crystal & case & functional & rise of the Si(NH2) (at 54.18 fs) [Å] & rise of the Si(NH2) (at 66.18 fs) [Å] \\
\hline
rearranged form of α-cristobalite SiO2(101) with NH2 & recoil ejection of Si(NH2) from the surface, 25.7 eV of recoil energy imparted along the outward normal to the entire Si(NH$_2$) moiety, attached via 3 Si–O bonds with its Si lying 2.35 Å beneath the topmost atom, 1.63 nm² simulation cell, 0 K, single run & r2SCAN molecular dynamics & 3.52 & 4.02 \\